Simulation summary

NbMoCr2Al2C2 in P3m1, #156
functional: AM05
remark: doubtful: it includes the strain energy of another functional's geometry
formation energy: -0.27 eV/atom

Cr7Ag6O14 in R-3, #148
functional: PBE+U
formation energy: -1.59 eV/atom

AlB3As4 in P-6m2, #187
functional: PBE+D3(BJ)
formation energy: 0.73 eV/atom

SrPbTi2S6 in P4/mmm, #123
functional: DFT (LDA)
remark: doubtful: it includes the strain energy of another functional's geometry
formation energy: -1.30 eV/atom

MgTi2S2Se2 in C2/m, #12
functional: revPBE
remark: doubtful: it includes the strain energy of another functional's geometry
formation energy: -1.24 eV/atom

Pt3Zn5 in Pmm2
functional: DFT-PBE
formation energy: -0.37 eV/atom

Pt2SeTe3 in Pm, #6
functional: DFT-r2SCAN
formation energy: -0.43 eV/atom

WSSe in P-3m1, #164
functional: DFT (LDA)
formation energy: -0.88 eV/atom

WMo2CoB3 in Cmcm, #63
functional: DFT-PBE
formation energy: -0.49 eV/atom

WTaC2 in R-3m, #166
functional: PET-OMat-S (machine-learned potential)
formation energy: -0.19 eV/atom

chalcopyrite MgSiN2 in I-42d
functional: PBE+D3(BJ)
remark: doubtful: it includes the strain energy of another functional's geometry
formation energy: -1.22 eV/atom

Ta3Al3C5 in P63/mmc, #194
functional: DFT-r2SCAN
remark: doubtful: it includes the strain energy of another functional's geometry
formation energy: -0.42 eV/atom